Task: estimate the HSE06 result for a neutral lanthanum antisite on the calcium site (La_Ca) in CaLaN₄ (C2, No. 5) (supercell size: 24 atoms).
Answer: electronic density of states near the Fermi level (within about 0.4 eV) 0.370 states/eV per atom

Q: What does HISS give for La₃TiSb₅ (P6₃/mcm, No. 193)?
A: The electronic density of states near the Fermi level (within about 0.4 eV) is 0.242 states/eV per atom.

Task: estimate the PBEsol result for a neutral La-on-Al antisite in LaScAl2 (Fm-3m) (64-atom cell).
Answer: electronic density of states near the Fermi level (within about 0.4 eV) 0.560 states/eV per atom

Task: estimate the r2SCAN result for lead incorporated on the gallium sublattice (Pb_Ga) (site 1 of 3) in Sr₂NiZn₃Ga₄ (C222, No. 21) (substitution level 1/12).
Answer: electronic density of states near the Fermi level (within about 0.4 eV) 0.446 states/eV per atom

Task: estimate the optB88-vdW result for Ca3PtGa3Sn2 (P31m).
Answer: electronic density of states near the Fermi level (within about 0.4 eV) 0.384 states/eV per atom

Q: What does r²SCAN+SOC give for Sc₅Sb₃S (P6₃/mcm, No. 193)?
A: The electronic density of states near the Fermi level (within about 0.4 eV) is 0.681 states/eV per atom.

Q: What does GFN1-xTB (tight binding) give for a neutral sulfur antisite on the tungsten site (S_W) (site 1 of 2) in NbW₂MoS₈ (Pmm2, No. 25) (supercell size: 24 atoms)?
A: The electronic density of states near the Fermi level (within about 0.4 eV) is 0.454 states/eV per atom.

Q: What does r2SCAN give for HfLi₄Hg (C2/m, No. 12)?
A: The electronic density of states near the Fermi level (within about 0.4 eV) is 0.557 states/eV per atom, the shear modulus (VRH average) is 10.59 GPa, the Young's modulus E in the Hill approximation is 28.51 GPa, the frequency of the highest optical mode at Γ in the computed cell is 390.4 cm^-1, the ν (Hill average) is 0.346 and the aggregate compressional wave velocity V_P is 2.733 km s⁻¹.

Task: estimate the rev-vdW-DF2 result for Zr3Nb2Ge3 (P63/mcm).
Answer: electronic density of states near the Fermi level (within about 0.4 eV) 0.598 states/eV per atom

Task: estimate the r2SCAN result for zirconium incorporated on the lanthanum sublattice (Zr_La) (next to 4 Cu, 10 Ge and 1 Pt) in La₂PtCuGe₄ (C2, No. 5) (substitution level 1/8).
Answer: electronic density of states near the Fermi level (within about 0.4 eV) 0.328 states/eV per atom

Task: estimate the r2SCAN result for silicon incorporated on the gallium sublattice (Si_Ga) (next to 11 Co and 1 Ga) in Co₁₃Ga₃ (Amm2, No. 38) (substitution level 1/6).
Answer: electronic density of states near the Fermi level (within about 0.4 eV) 0.707 states/eV per atom, spin polarisation near the Fermi level -56.72 %, total spin moment m_s of the cell 41.13 Bohr magnetons and largest single-site spin moment (m_max) 1.843 Bohr magnetons

Q: What does r2SCAN give for a neutral yttrium-site vacancy (V_Y) (site 1 of 2) in LaY₃Te₄ (Cmmm, No. 65) (supercell size: 48 atoms)?
A: The electronic density of states near the Fermi level (within about 0.4 eV) is 0.587 states/eV per atom.

Q: What does PBEsol give for Ni substituting for Ir in YIrAl4Si2 (P4/mmm) (1 in 4)?
A: The electronic density of states near the Fermi level (within about 0.4 eV) is 0.332 states/eV per atom.

Task: estimate the PBEsol result for Co₃Ga₂Sn₂ (C2/m, No. 12) (remark: doubtful: it relaxed to a cell whose proportions differ from the given one's by over 8%).
Answer: electronic density of states near the Fermi level (within about 0.4 eV) 0.600 states/eV per atom, spin polarisation near the Fermi level -3.76 % and largest single-site spin moment (m_max) 0.393 Bohr magnetons

Q: What does PBEsol give for tantalum incorporated on the niobium sublattice (Ta_Nb) in Z-phase NbCrN (substitution level 1/8)?
A: The electronic density of states near the Fermi level (within about 0.4 eV) is 0.388 states/eV per atom.

Task: estimate the HSE06 result for platinum incorporated on the ruthenium sublattice (Pt_Ru) in SrRuIrSi₂ (I4̄m2, No. 119) (substitution level 1/5).
Answer: electronic density of states near the Fermi level (within about 0.4 eV) 0.256 states/eV per atom

Task: estimate the EV93 result for As substituting for S (site 4 of 4) in In3GaS4Te2 (Cm) (1 in 12).
Answer: electronic density of states near the Fermi level (within about 0.4 eV) 0.151 states/eV per atom

Q: What does PBEsol give for Sb substituting for Co in Co2AlSi2 (P-3m1) (1 in 12)?
A: The electronic density of states near the Fermi level (within about 0.4 eV) is 0.284 states/eV per atom.

Q: What does PBEsol give for a neutral Cu vacancy in Ag2Cu (P4/mmm) (24-atom cell)?
A: The electronic density of states near the Fermi level (within about 0.4 eV) is 0.288 states/eV per atom.

Q: What does MS-PBEl give for La₂Ni₃Zn₅ (P4̄m2, No. 115)?
A: The electronic density of states near the Fermi level (within about 0.4 eV) is 0.663 states/eV per atom.

Task: estimate the HSE06 result for Y4PtGa3 (P1).
Answer: electronic density of states near the Fermi level (within about 0.4 eV) 0.550 states/eV per atom

Task: estimate the r²SCAN+SOC result for a neutral aluminum antisite on the germanium site (Al_Ge) in La₂AlGe₂ (P4/mbm, No. 127) (supercell size: 30 atoms).
Answer: electronic density of states near the Fermi level (within about 0.4 eV) 0.448 states/eV per atom

Task: estimate the HSE06 result for Sr substituting for Ba (next to 4 Ag and 3 Cu) in Ba2AgCu (Pmc21) (1 in 16).
Answer: electronic density of states near the Fermi level (within about 0.4 eV) 0.575 states/eV per atom

Task: estimate the vdW-DF2 result for BaRh₃B₂ (P6/mmm, No. 191).
Answer: electronic density of states near the Fermi level (within about 0.4 eV) 0.322 states/eV per atom

Task: estimate the PBEsol result for YTe2 (P4/nmm) (remark: doubtful).
Answer: electronic density of states near the Fermi level (within about 0.4 eV) 0.165 states/eV per atom

Task: estimate the AM05 result for Re substituting for Sn in Cu3Sn (No. 194) (sublattice concentration 1/6).
Answer: electronic density of states near the Fermi level (within about 0.4 eV) 0.387 states/eV per atom

Task: estimate the r2SCAN result for Hf6GeAs2 (P31m).
Answer: electronic density of states near the Fermi level (within about 0.4 eV) 0.395 states/eV per atom

Task: estimate the MS0 result for Mg₂YAu₂ (I4/mmm, No. 139).
Answer: electronic density of states near the Fermi level (within about 0.4 eV) 0.500 states/eV per atom

Q: What does PBEsol give for zinc incorporated on the germanium sublattice (Zn_Ge) (5-fold site) in Y₂Cu₄AlGe₃ (C222, No. 21) (substitution level 1/9)?
A: The electronic density of states near the Fermi level (within about 0.4 eV) is 0.337 states/eV per atom.

Task: estimate the HSE06 result for gold incorporated on the zinc sublattice (Au_Zn) in Fe₃ZnC (Pm3̄m, No. 221) (substitution level 1/8) (remark: doubtful: the cells may differ in a second way, such as a distortion that only some of them made, so their differences needn't come from the stated change).
Answer: electronic density of states near the Fermi level (within about 0.4 eV) 0.260 states/eV per atom, spin polarisation near the Fermi level -50.58 %, total spin moment m_s of the cell 66.49 Bohr magnetons and largest single-site spin moment (m_max) 3.050 Bohr magnetons

Task: estimate the PBEsol result for a neutral Ta-on-W antisite in Ta2NbWC3 (R3m) (28-atom cell).
Answer: electronic density of states near the Fermi level (within about 0.4 eV) 0.367 states/eV per atom

Task: estimate the r2SCAN result for Zr₅TaRu₈AlGa (P2/m, No. 10).
Answer: electronic density of states near the Fermi level (within about 0.4 eV) 0.261 states/eV per atom and mixing enthalpy with respect to P2/m Zr₅TaRu₈Ga₂ and P2/m Zr₅TaRu₈Al₂ -0.306 meV atom⁻¹